DFT results

crystal & symmetry & system & functional & remark & r_min(F–C), charge state q = -2 [Å] & F off-site displacement, q = -2 [Å] \\
\hline
C & #227 & F_C & DFT-r2SCAN & this charge state isn't settled & 1.32 & 0.50 \\